Simulation summary

Formula & Symmetry & System & Functional & Remark & Result \\
\hline
hydroxylated monoclinic HfO2(-111), with 2.3 terminal OH and 2.3 bridging OH per nm² & - & C atom (bonded to 3 H and Si; one of 3 alike) of intact adsorbed SiMe3(OMe), coverage 0.76 per nm² & PBEsol ΔSCF on r2SCAN+rVV10 geometries & its lab check passed, but had no case like this; at best metastable, as a reacted form is lower & C 1s BE (vs. E$_{vac}$ of the adsorbate-free surface, one-point calibration to experiment) 289.87 eV \\
Si$_{0.5}$Ge$_{0.5}$(100)-(2×1), with one H on each dimer atom & - & etch step (*Ge)2(*SiH)GeH + HF(g) + HF(g) → (*Ge)2(*SiH)GeF + HF(g) + H2(g) (HF replacing H, with a second HF as the proton's relay), 1.22 nm² supercell & HSE06-D3(BJ)//r2SCAN+rVV10 & not checked against measurements; one random arrangement of the alloy & total co-adsorption energy of the two molecules in the initial state, negative for binding -0.50 eV; ΔE (separated reactants → separated products) -0.21 eV; energy change from the separated reactants to the products as adsorbed, desorption not included -0.71 eV; E$_{des}$,total (both gaseous products) 0.49 eV \\
InGaZnO4 & P2/m & Al on Zn's site next to a vacancy of In, Ga and Zn ordered in rows, charge -1, spin 1/2, on the In site with 6 O at a mean 2.19 Å, about Cs symmetry, nucleus: In with 6 O at 2.15 to 2.22 Å, 3.83 Å from the atom with the most spin & r2SCAN on HSE06 geometries & the isotropic part lacks core polarization & ¹¹⁵In isotropic hyperfine constant -1.33 MHz; axial hyperfine parameter b for indium-115 (with A∥ = a + 2b) 0.40 MHz \\
diamond cubic Si & Fd-3m & Al on Si's site next to interstitial Cr, charge 0, spin 5/2, about C3v symmetry, nucleus: Al with 4 Si at 2.36 to 2.49 Å and 1 Cr at 2.51 Å, part of the defect, 2.51 Å from the atom with the most spin & DD-PBE0 on HSE06 geometries & the isotropic part lacks core polarization & a$_{iso}$(²⁷Al) -6.18 MHz; ²⁷Al anisotropic hyperfine constant b (A∥ = a + 2b) -0.16 MHz \\
P21/m AuAl(010) with one adsorbed Cl atom per cell & - & 160 Å² surface cell, cell with β = 92° & PBEsol + Boltzmann transport & the same calculation in r2SCAN missed its lab check on pure metals; a wider cell would probably scatter more & fraction of drift momentum lost in surface scattering, 1 - p (0 if specular) 0.276; direction-averaged (ρ − ρ$_{bulk}$)·d per surface of a thick film 5.53 μΩ cm nm; (ρ − ρ$_{bulk}$)·d per surface of a thick film, current parallel to [100] 7.38 μΩ cm nm; added resistivity times thickness per surface of a thick film (current perpendicular to [100]) 3.68 μΩ cm nm; diffuse-scattering cross-section of a single defect 8.4 Å²; added resistivity × thickness versus the clean surface, scaled to one defect per nm² 1.69 μΩ cm nm \\
substrate-free ZrO$_2$ film with a thickness of 6 cation layers, cut parallel to the (001) plane of the polar Pca21 crystal & - & polar axis: c, cell: 1x2 (53 Å²), positive face: F⁻ added, negative face: F replaces O, 3 of each per cell & r2SCAN on r2SCAN+rVV10 geometries & not checked against measurements; includes the effect of the field from its faces' net charge & slab excess energy over the bulk crystal and isolated HF and H$_2$O at 0 K, divided by the combined area of both faces 0.402 J/m2; energy measured from bulk monoclinic (P21/c) and reservoirs of free HF and H$_2$O at 0 K 161.6 meV per cation \\
OH-terminated α-cristobalite SiO$_2$(101) bearing 4.9 single Si–OH groups per square nanometer & - & Hf atom (in C7H19HfN2O; bonded to O and 2 N, and to 2 O of the surface) of the adsorbed product of the step O-Hf(NEtMe)3* + MeOH → O-Hf(NEtMe)2(OMe)* + HNEtMe (earlier: Hf(NEtMe)4 binds at O-H and loses NEtMe as HNEtMe), surface concentration Γ = 0.61 nm⁻² & HSE06 ΔSCF on r2SCAN+rVV10 geometries & its lab check passed, but had no case like this; its calibration, in a metal, may not carry over; the product may have lower forms; less sure for a transition metal in a compound & Hf 4f7/2 BE (vs. E$_{vac}$ of the adsorbate-free surface, one-point calibration to experiment) 21.08 eV \\
interstitial H near the interface of Al2O3 on Al0.25Ga0.75N(0001) & - & 2.4 Å into the amorphous Al2O3 from interface 1, the Ga face, (0001), of Al0.25Ga0.75N against Al2O3, bonded to 1 O at charge +1, bonded to 3 Al at charge -1, Fermi level at the VBM of Al0.25Ga0.75N, against H2 molecules & r²SCAN & one site in one model; not checked against measurements & ΔE$_f$, charge state 0 2.27 eV; ΔE$_f$, charge state -1 3.17 eV \\
gaseous SiCl3OCH(CH2N(CH3)2)(CH3) & - & - & PBE0-D3(BJ) & - & dipole moment μ 3.77 D; HOMO energy (E$_{HOMO}$) -6.72 eV; calculated energy gap between the HOMO and LUMO 6.34 eV; zero-point energy, E$_{ZPE}$ 470.0 kJ mol⁻¹; S$_m$° (T = 298 K) 498 J/(mol K) \\
bare Al(110) following fluorine adsorption, 6.7 × 10¹⁴ cm⁻² F added & - & 0.90 nm² supercell & r2SCAN+rVV10 & a rebuilt layer, which a real surface needn't reach; from a provisional projection & ⟨ICOHP⟩ of F–Al bonds, added F bound to 2 Al -4.68 eV; ICOBI_avg (F–Al) for added F with 2 F–Al bonds 0.36 \\
reaction Rh(MeCp)(chd)(g) + 1/4 CH3CH2OH(g) → Rh(s) + C6H6(g) + 1/4 CH2CO(g) + 3 C2H2(g) + 2 H2(g) & - & chd: 1,3-cyclohexadiene & optB88-vdW//rev-vdW-DF2 & this method missed its lab check, putting depositions too far uphill & reaction energy without zero-point or thermal corrections 7.00 eV; ΔG$_{rxn}$ (200 °C, each gas at 1 bar) 2.68 eV; ΔG$_{rxn}$ (300 °C, each gas at 1 bar) 1.93 eV; ΔG$_{rxn}$ (400 °C, each gas at 1 bar) 1.17 eV \\
amorphous In-Zn oxide (In:Zn = 2:1) & - & In atom (neighbours O at 2.09, 2.11, 2.16, 2.20 and 2.25 Å; nearest metal In at 3.20 Å; 3.62 Å from the defect) at an O vacancy holding one H (charge 0; as H on metal; the missing O was bonded to 3 In; nearest metals In at 2.0 Å, In at 2.0 Å, In at 2.7 Å, In at 3.4 Å and In at 3.5 Å) & LAK on r2SCAN geometries & not checked against measurements; a learned potential made the glass; it may ionize in a larger cell; the isotropic part lacks core polarization; this form is never the stable one in HSE06 & a$_{iso}$(¹¹⁵In) 44.3 MHz; A$_{min}$(¹¹⁵In) (hyperfine principal value of smallest magnitude) 42.3 MHz; principal ¹¹⁵In hyperfine coupling constant of intermediate magnitude 42.7 MHz; ¹¹⁵In hyperfine interaction along the principal axis of strongest coupling 47.8 MHz \\
TiI_ads + H_ads -> Ti_ads + HI_ads on Al$_3$Ti(110) (Al-terminated) & - & - & harmonic transition-state theory on optB88-vdW//rev-vdW-DF2 & the same calculation in rev-vdW-DF2 missed its lab check on barriers & log₁₀(k_−1/s⁻¹), reverse step, per site with θ = 1 for each reacting adsorbate, T = 300 °C 12.3 \\
adsorbate-free Ru(0001) & - & Cl atom (bonded to 3 Ru of the surface) of reacted SiMeCl3 (split into CH3Cl2Si (on Ru) and Cl (on Ru)), surface concentration Γ = 0.99 nm⁻² & r2SCAN+rVV10 & other products may be lower & shortest Cl(adsorbate)–Ru(surface) bond length 2.45 Å; largest Cl(adsorbate)–Ru(surface) bond distance 2.51 Å; Δz above the uppermost heavy atom of the adsorbate-free surface 1.9 Å \\
gaseous CuCp2 & - & name: bis(cyclopentadienyl)copper & PBE0-D3(BJ)//ωB97X-D3(BJ) & not checked against measurements; the double hybrid and the other functionals disagree & adiabatic electron affinity (rearranged anion) 2.08 eV \\
gas-phase reaction GaH2(iPr) → GaH3 + propene & - & - & r2SCAN-D4//PBE0-D3(BJ) & the same calculation in ωB97M-V missed its lab check & one-step activation enthalpy at 298 K 112.4 kJ mol⁻¹ \\
CCHO* → HCO* + C* on Ir(111) & - & - & r2SCAN+rVV10//rev-vdW-DF2 & the same calculation in rev-vdW-DF2 missed its lab check & activation barrier relative to the adsorbed reactant 0.54 eV \\
gaseous Ru(CH3C(O)CHC(CH2)O)(acac)(CO)2 & - & acac: acetylacetonate & ωB97X-D3(BJ) & - & dipole moment μ 3.26 D \\
thermal ALD of Mo on Mo(110) from Mo(CH2CHCH2)4, then O2, then H2 & - & doses: 10 Pa for 2 s then 100 Pa for 10 s then 100 Pa for 10 s, with 5 s purges & a mean-field microkinetic model on optB88-vdW//rev-vdW-DF2 (worse than guessing on published processes) & this model missed its lab check; the precursor already loosens a ligand as it lands; the model has no sink for the precursor's carbon, so any that stays limits growth; saturation is unsure, as dense layers rebuild the surface; no growth of Mo, with solid MoO2 favoured; that may be false, as this functional puts deposition too far uphill & net growth per cycle (GPC) of Mo at 100 °C 0.00 atoms/nm²; net growth per cycle (GPC) of Mo at 200 °C 0.00 atoms/nm²; net growth per cycle (GPC) of Mo at 300 °C 0.00 atoms/nm² \\
rutile-structured TiO$_2$ with Ti-site Te substitution (4 in 8 f.u.) & - & one quasi-random cell, stress-free, space group P1, the ideal rutile cell's axes a ≤ b, single domain at 0 K and fixed strain & LDA & the same calculation in r2SCAN+rVV10 missed its lab check; functionals give different forms of the rutile cell; the cell is polar, so this may be a frozen ferroelectric's response; undoped rutile TiO2 comes out much too soft & Tr(ε$_{static}$)/3 43.0; static relative permittivity along the a axis 35.0; b-axis static k value 33.1; static ε$_r$ along c 61.1 \\
3C-SiC & F-43m & Cd on C's site, with the pure elements as reservoirs & r2SCAN with HSE06 band edges & not converged with the cell's size; an unsure finite-size correction; not checked against measurements & defect formation energy with E$_F$ halfway between the VBM and CBM 8.55 eV; most stable charge state with the Fermi level at midgap 3 e \\
MFM capacitor at V = 0 (film: Pca21 Hf$_{0.5}$Zr$_{0.5}$O$_2$ (111), both electrodes: Ru (0001)) & - & 6 cation planes thick, ordered alloy, hcp Ru strained to fit the film, abrupt single-domain model, polarization counted from cubic fluorite, with 1/2 O added for each outermost cation at its top interface, polarized toward the top interface, planes counted from the interface that the polarization points away from & r2SCAN+rVV10 & not checked against measurements & DOS(E$_F$) of cation plane 1 0.079 per eV per cation; DOS(E$_F$) of cation plane 2 0.0046 per eV per cation; DOS(E$_F$) of cation plane 3 0.00021 per eV per cation; DOS(E$_F$) of cation plane 4 6.2e-05 per eV per cation; DOS(E$_F$) of cation plane 5 0.0012 per eV per cation; DOS(E$_F$) of cation plane 6 0.032 per eV per cation \\
gaseous bis(1-dimethylamino-2-methyl-2-propoxo)tin (Sn(dmamp)2) & - & O atom (bonded to C and Sn; one of 2 alike), free molecule & r2SCAN ΔSCF on r2SCAN+rVV10 geometries & - & vacuum-referenced O 1s core-level binding energy calibrated against one experimental peak 535.19 eV; O 1s core-level shift with respect to O bound to 2 H atoms in gaseous H$_2$O -4.71 eV; O 1s initial-state shift vs. O bound to 2 H in H$_2$O(g) -1.90 eV; screening term in ΔE$_B$(O 1s) relative to O bound to 2 H in H$_2$O(g) -2.81 eV \\
RuAl (110) surface, bare before adsorption, with 12.0 × 10¹⁴ F atoms/cm² adsorbed & - & removal of one surface atom as AlF3(g), 1.00 nm² supercell & rev-vdW-DF2//r2SCAN+rVV10 & not checked against measurements; a rebuilt layer, which a real surface needn't reach; an upper bound; r2SCAN+rVV10's magnetism here may be an artefact & removal energy at the easiest site found, with any ligands taken from the surface 3.16 eV \\
MeOH adsorbed on bare anatase TiO2(101) & - & undissociated, 0.86 molecules/nm² & r2SCAN+rVV10 & - & binding energy to the surface (negative if bound) -1.18 eV \\
F⁻-promoted hydrolytic cleavage of the Si–N bond of Si(OH)$_3$-NHSiH$_3$ (a cluster representing silicon nitride) in water & - & 3 additional explicit water molecules, 1 M etchant, associative pathway, not the lowest path found & ωB97M-V/C-PCM//B3LYP-D4 & this method missed its lab check; ωB97M-V's Si-N barriers are far below those from measured etch rates & activation free energy at 25 °C (largest rise from the reactants or any earlier minimum) 89.2 kJ mol⁻¹ \\
substitutional Al on an In site with added H near the amorphous Al$_2$O$_3$/amorphous In$_3$GaZn$_2$O$_8$ interface & - & in the amorphous Al$_2$O$_3$, 0.1 Å away from interface 1 & r²SCAN & one site in one model; this method missed its lab check & relaxed O-H bond length, charge +1 0.972 Å; ω$_e$ of the O-H stretch, charge state +1 3644 1/cm; anharmonic O–H stretching frequency, charge state +1 3457 1/cm; harmonic ω(O-D) at charge state +1 2653 1/cm; anharmonic O–D stretching-mode wavenumber (q = +1) 2553 1/cm \\
bare W(110) & - & reaction HBpin → C6H12BO2* + H* (by C-H scission; HBpin = pinacolborane), 1.13 nm² cell & optB88-vdW//r2SCAN+rVV10 & r2SCAN+rVV10 missed its lab check on barriers & ΔE‡ (from the adsorbed state) 0.70 eV; saddle-point energy relative to the isolated reactants -1.11 eV \\
amorphous Si$_3$N$_4$ surface carrying 4.3 × 10¹⁴ NH$_2$/cm² and 4.3 × 10¹⁴ NH/cm² & - & band of the antisymmetric N-H stretch of NH2 bonded to Si (the lower in wavenumber of 2 such; 2 modes per cell), 1.2 nm² surface cell & r2SCAN+rVV10 & one small patch, and a learned potential made the glass & mean bond length ⟨r⟩ of the stretching bonds 1.014 Å; Cartesian force constant of the bonded pair projected onto the bond axis 41.0 eV/Å² \\
Ge & Fd$\bar{3}$m, #227 & uniaxial tension along [100] superimposed on a constant hydrostatic pressure of 8 GPa, other stress components relaxed, stress and strain relative to the hydrostatic state & r²SCAN & - & lowest phonon frequency at 15% tensile strain (small-supercell wavevectors, translational modes excluded, negative if imaginary) 1.86 THz; lowest phonon frequency at 20% tensile strain (small-supercell wavevectors, translational modes excluded, negative if imaginary) 1.58 THz \\
gas-phase ion-pair formation e⁻ + Hf(NMe2)2(NEtMe) → Hf(NMe2)(NEtMe)⁺ (rearranged) + NMe2⁻ + e⁻ & - & - & PBE0-D3(BJ)//ωB97X-D3(BJ) & not checked against measurements & thermochemical threshold at 0 K 8.76 eV \\
gaseous SiCl & - & - & PBE0-D3(BJ) & - & d(Si-Cl), centre to ligand 2.068 Å; partial charge on the central Si from IAO population analysis 0.26 e; Bader charge of the central Si atom 0.76 e \\